1. Nb-V-Mo-Cr compound Nb4V3MoCr16 (P-43m, No. 215): DFT-PBEsol electronic density of states near the Fermi level (within about 0.4 eV) 1.223 states/eV per atom, formation energy referenced to the F-43m phases of NbVCr4 and NbMoCr4 0.180 meV/atom